First-principles data

[r2SCAN+U] monoclinic BaCuB2O5 in C2: net spin moment = 0.11 μB per atom
[LAK] h-lutetium manganite in P63cm (remark: in its own antiferromagnetic order): net spin moment = 0.00 μB per atom